Computed values

dangling bond on a silicon atom with two nitrogen and one oxygen nearest neighbors, in the vicinity of the Si₄O₅N₂/Si(001) interface, 4.1 Å into the amorphous Si4O5N2 from interface 1, total charge 0, reaction: Si-H + H′2 → Si-H′ + HH′
functional: RPBE + transition-state theory with a kT/h prefactor
remark: one path at one site in one model; not checked against measurements
log10 of the zero-point-corrected forward rate per second (at 125 °C): -11.1
log10 of the zero-point-corrected forward rate per second (at 400 °C): -1.0
log10 of the zero-point-corrected reverse rate per second (at 125 °C): -26.6
log10 of the zero-point-corrected reverse rate per second (at 400 °C): -10.2

an O vacancy near the interface of amorphous Al2O3 on ZnO(11-20), 0.5 Å into the amorphous Al2O3 from interface 1, total charge +1, reaction: H in the O vacancy → the vacancy + H on a nearby anion
functional: r2SCAN + transition-state theory with a kT/h prefactor
remark: one path at one site in one model; not checked against measurements
log10 of the zero-point-corrected forward rate per second (at 125 °C): -19.9
log10 of the zero-point-corrected forward rate per second (at 400 °C): -6.2
log10 of the zero-point-corrected reverse rate per second (at 125 °C): 7.3
log10 of the zero-point-corrected reverse rate per second (at 400 °C): 9.8

silicon dangling bond back-bonded to three nitrogen atoms near the interface of Si₃N₄ on polar GaN faces, 1.0 Å into the amorphous Si3N4 from interface 2, the N face, (000-1), of GaN against Si3N4, total charge +1, reaction: Si-H + H on an anion → bare Si + H2
functional: HISS + transition-state theory with a kT/h prefactor
remark: one path at one site in one model; the bonds that change differ from those named; not checked against measurements
log10 of the zero-point-corrected forward rate per second (at 125 °C): -10.9
log10 of the zero-point-corrected forward rate per second (at 400 °C): -1.0
log10 of the zero-point-corrected reverse rate per second (at 125 °C): 8.4
log10 of the zero-point-corrected reverse rate per second (at 400 °C): 10.5

a Si dangling bond (backed by three C) near the interface of SiO2 on 4H-SiC(11-20), 0.8 Å into the 4H-SiC from interface 2, total charge 0, reaction: Si-H → bare Si + H in a nearby bond
functional: r2SCAN + transition-state theory with a kT/h prefactor
remark: one path at one site in one model; the bonds that change differ from those named; an end point may not be fully relaxed; a higher saddle may be missing; more than one step, with one saddle converged; the same calculation in HSE06 missed its lab check
log10 of the zero-point-corrected forward rate per second (at 125 °C): -40.3
log10 of the zero-point-corrected forward rate per second (at 400 °C): -18.4

V_O defect in the interface region of a-SiO₂ on a-InGaZnO₄, interface model 2, 1.8 Å into the amorphous SiO2 from interface 2, total charge +2, reaction: H in the O vacancy + H on a nearby anion → the vacancy + H2
functional: HSE06 + transition-state theory with a kT/h prefactor
remark: one path at one site in one model; not checked against measurements
log10 of the zero-point-corrected forward rate per second (at 125 °C): -6.9
log10 of the zero-point-corrected forward rate per second (at 400 °C): 1.4
log10 of the zero-point-corrected reverse rate per second (at 125 °C): -1.5
log10 of the zero-point-corrected reverse rate per second (at 400 °C): 4.6

V_O defect in the interface region of a-Al₂O₃ on a-InGaZn₄O₇, 1.4 Å into the amorphous InGaZn4O7 from interface 2, total charge 0, reaction: the O vacancy + H2 → 2 H on its cations
functional: HISS + transition-state theory with a kT/h prefactor
remark: one path at one site in one model; the reactants have a lower arrangement; not checked against measurements
log10 of the zero-point-corrected forward rate per second (at 125 °C): 8.6
log10 of the zero-point-corrected forward rate per second (at 400 °C): 10.6

N dangling bond bonded to two Si, close to the interface of Si₂N₂O on (001) Si, 4.7 Å into the amorphous Si2N2O from interface 2, total charge 0, reaction: N-H + H′2 → N-H′ + HH′
functional: RPBE + transition-state theory with a kT/h prefactor
remark: one path at one site in one model; not checked against measurements
log10 of the zero-point-corrected forward rate per second (at 125 °C): -19.0
log10 of the zero-point-corrected forward rate per second (at 400 °C): -5.7
log10 of the zero-point-corrected reverse rate per second (at 125 °C): -19.0
log10 of the zero-point-corrected reverse rate per second (at 400 °C): -5.7

Si_2O≡Si dangling bond near the interface in Si(001)/SiO₂/HfO₂, 0.5 Å into the Si from interface 4, the lower (001) face of Si against SiO2, total charge 0, reaction: Si-H + H2S → Si-SH + H2
functional: RPBE + transition-state theory with a kT/h prefactor
remark: one path at one site in one model; not checked against measurements
log10 of the zero-point-corrected forward rate per second (at 125 °C): -4.5
log10 of the zero-point-corrected forward rate per second (at 400 °C): 2.8

regular Al-Sn bond near the interface of amorphous Al2O3 on SnO(001), 0.7 Å into the SnO from interface 1, total charge 0, reaction: Al-Sn + H2 → Al-H + H-Sn
functional: HSE06+D3(BJ) + transition-state theory with a kT/h prefactor
remark: one path at one site in one model; the reactants have a lower arrangement; not checked against measurements
log10 of the zero-point-corrected forward rate per second (at 125 °C): -20.6
log10 of the zero-point-corrected forward rate per second (at 400 °C): -6.7

Si dangling bond back-bonded to three Si atoms near the Al₂O₃/Si(001) interface, 0.9 Å into the Si from interface 1, the upper (001) face of Si against Al2O3, total charge 0, reaction: Si-H + H′2 → Si-H′ + HH′
functional: HSE06 + transition-state theory with a kT/h prefactor
remark: one path at one site in one model; more than one step, with one saddle converged; this method missed its lab check
log10 of the zero-point-corrected forward rate per second (at 125 °C): -7.2
log10 of the zero-point-corrected forward rate per second (at 400 °C): 1.3
log10 of the zero-point-corrected reverse rate per second (at 125 °C): -7.2
log10 of the zero-point-corrected reverse rate per second (at 400 °C): 1.2

regular Al–O linkage near the interface of an amorphous Al₂O₃ film on a bixbyite In₂O₃(001) surface, 0.4 Å into the amorphous Al2O3 from interface 1, total charge 0, reaction: Al-O + H2O → Al-OH + H-O
functional: HSE06 + transition-state theory with a kT/h prefactor
remark: one path at one site in one model; the bonds that change differ from those named; an end point may not be fully relaxed; the path dips below its start; not checked against measurements
log10 of the zero-point-corrected forward rate per second (at 125 °C): -2.0
log10 of the zero-point-corrected forward rate per second (at 400 °C): 4.3

N dangling bond (backed by two Ga and one Al) near the interface of Si₃N₄ on the polar faces of Al₀.₂₅Ga₀.₇₅N, 1.0 Å into the Al0.25Ga0.75N from interface 2, the N face, (000-1), of Al0.25Ga0.75N against Si3N4, total charge 0, reaction: N-H + H′2 → N-H′ + HH′
functional: HSE06 + transition-state theory with a kT/h prefactor
remark: one path at one site in one model; an end point may not be fully relaxed; more than one step, with one saddle converged; not checked against measurements
log10 of the zero-point-corrected forward rate per second (at 125 °C): -6.7
log10 of the zero-point-corrected forward rate per second (at 400 °C): 1.5

near-interface regular oxygen atom, a-Al₂O₃ on a-InGa₃Zn₂O₈, 5.1 Å into the amorphous Al2O3 from interface 2, total charge +1, reaction: O-H → H on another O, sought towards the channel's middle
functional: r2SCAN + transition-state theory with a kT/h prefactor
remark: one path at one site in one model; not checked against measurements
log10 of the zero-point-corrected forward rate per second (at 125 °C): 8.4
log10 of the zero-point-corrected forward rate per second (at 400 °C): 10.5
log10 of the zero-point-corrected reverse rate per second (at 125 °C): -8.3
log10 of the zero-point-corrected reverse rate per second (at 400 °C): 0.6

regular O atom near the interface of amorphous SiO2 on β-Ga2O3(-201), 5.8 Å into the amorphous SiO2 from interface 2, total charge +1, reaction: among the atoms of O-H, a step that breaks O-H and forms O-H
functional: HSE06 + transition-state theory with a kT/h prefactor
remark: one path at one site in one model; a more direct path may be much lower; not checked against measurements
log10 of the zero-point-corrected forward rate per second (at 125 °C): -6.1
log10 of the zero-point-corrected forward rate per second (at 400 °C): 1.9
log10 of the zero-point-corrected reverse rate per second (at 125 °C): -1.9
log10 of the zero-point-corrected reverse rate per second (at 400 °C): 4.4

an O vacancy near the interface of SiO2 on the polar faces of GaN, 1.2 Å into the amorphous SiO2 from interface 1, the Ga face, (0001), of GaN against SiO2, total charge +1, reaction: H in the O vacancy → the vacancy + H on a nearby anion
functional: r2SCAN + transition-state theory with a kT/h prefactor
remark: one path at one site in one model; not checked against measurements
log10 of the zero-point-corrected forward rate per second (at 125 °C): -16.7
log10 of the zero-point-corrected forward rate per second (at 400 °C): -4.4

near-interfacial As DB backed by one Al and two Ga in the Al₂O₃/GaAs(001) heterostructure (As-terminated substrate), 1.0 Å into the GaAs from interface 2, the lower As-terminated (001) face of GaAs against Al2O3, total charge 0, reaction: among the atoms of As• + HF, a step that breaks As-H and Al-F and forms As-H and Al-F
functional: HSE06 + transition-state theory with a kT/h prefactor
remark: one path at one site in one model; a more direct path may be much lower; the dangling bond's spin starts on another atom; an end point may not be fully relaxed; more than one step, with one saddle converged; not checked against measurements
log10 of the zero-point-corrected forward rate per second (at 125 °C): -12.0
log10 of the zero-point-corrected forward rate per second (at 400 °C): -1.6
log10 of the zero-point-corrected reverse rate per second (at 125 °C): 2.0
log10 of the zero-point-corrected reverse rate per second (at 400 °C): 6.7

Ge dangling bond back-bonded to three Ge atoms near the GeO₂/Ge(001) interface, 0.9 Å into the Ge from interface 1, total charge 0, reaction: Ge• + HF → Ge-F + H
functional: RPBE + transition-state theory with a kT/h prefactor
remark: one path at one site in one model; a route with other bond changes is lower; may include a change elsewhere in the stack; not checked against measurements
log10 of the zero-point-corrected forward rate per second (at 125 °C): -9.3
log10 of the zero-point-corrected forward rate per second (at 400 °C): 0.0

a regular O atom near the interface of amorphous HfO2 on amorphous InGaZnO4, 0.8 Å into the amorphous HfO2 from interface 1, total charge +1, reaction: O-H → H on another O, sought towards the channel's middle
functional: HISS + transition-state theory with a kT/h prefactor
remark: one path at one site in one model; may include a change elsewhere in the stack; not checked against measurements
log10 of the zero-point-corrected forward rate per second (at 125 °C): 10.8
log10 of the zero-point-corrected forward rate per second (at 400 °C): 11.9

a Si dangling bond (backed by three O) near the interface of SiO2 on Si0.75Ge0.25(001) strained to Si, 3.6 Å into the amorphous SiO2 from interface 2, total charge 0, reaction: Si• + H2 → Si-H + H
functional: RPBE + transition-state theory with a kT/h prefactor
remark: one path at one site in one model; the same calculation in HSE06 missed its lab check
log10 of the zero-point-corrected forward rate per second (at 125 °C): 7.0
log10 of the zero-point-corrected forward rate per second (at 400 °C): 9.7

regular Al-O bond near the interface of Al2O3 on GaN(0001), 1.6 Å into the amorphous Al2O3 from interface 1, the Ga face, (0001), of GaN against Al2O3, total charge 0, reaction: Al-O + H2O → Al-OH + H-O
functional: r2SCAN+rVV10 + transition-state theory with a kT/h prefactor
remark: one path at one site in one model; the bonds that change differ from those named; a higher saddle may be missing; more than one step, with one saddle converged; not checked against measurements
log10 of the zero-point-corrected forward rate per second (at 125 °C): -0.3
log10 of the zero-point-corrected forward rate per second (at 400 °C): 5.3
log10 of the zero-point-corrected reverse rate per second (at 125 °C): 5.9
log10 of the zero-point-corrected reverse rate per second (at 400 °C): 9.0

a regular Hf-O bond near the interface of monoclinic HfO2(001) on amorphous SiO2, 0.3 Å into the monoclinic HfO2 from interface 1, total charge 0, reaction: Hf-O + H2 → Hf-H + H-O
functional: r2SCAN+rVV10 + transition-state theory with a kT/h prefactor
remark: one path at one site in one model; not checked against measurements
log10 of the zero-point-corrected forward rate per second (at 125 °C): -9.1
log10 of the zero-point-corrected forward rate per second (at 400 °C): 0.1
log10 of the zero-point-corrected reverse rate per second (at 125 °C): 8.0
log10 of the zero-point-corrected reverse rate per second (at 400 °C): 10.2

SiO₂/Si(001) interface with a nearby oxygen vacancy, 0.0 Å into the Si from interface 1, total charge 0, reaction: Si-Si + H2 → Si-H + H-Si
functional: r2SCAN+rVV10 + transition-state theory with a kT/h prefactor
remark: one path at one site in one model; the reactants have a lower arrangement; not checked against measurements
log10 of the zero-point-corrected forward rate per second (at 125 °C): -3.9
log10 of the zero-point-corrected forward rate per second (at 400 °C): 3.2

V_O defect in the interface region of a-Y₂O₃ on a-SiO₂, 0.7 Å into the amorphous Y2O3 from interface 1, total charge +1, reaction: H in the O vacancy → the vacancy + H on a nearby anion
functional: r2SCAN + transition-state theory with a kT/h prefactor
remark: one path at one site in one model; not checked against measurements
log10 of the zero-point-corrected forward rate per second (at 125 °C): -22.3
log10 of the zero-point-corrected forward rate per second (at 400 °C): -7.7

a regular Ga-O bond near the interface of amorphous HfO2 on amorphous InGa3Zn2O8, 2.2 Å into the amorphous InGa3Zn2O8 from interface 1, total charge 0, reaction: Ga-O + H2 → Ga-H + H-O
functional: r2SCAN + transition-state theory with a kT/h prefactor
remark: one path at one site in one model; the bonds that change differ from those named; not checked against measurements
log10 of the zero-point-corrected forward rate per second (at 125 °C): -4.1
log10 of the zero-point-corrected forward rate per second (at 400 °C): 3.1
log10 of the zero-point-corrected reverse rate per second (at 125 °C): -2.8
log10 of the zero-point-corrected reverse rate per second (at 400 °C): 3.8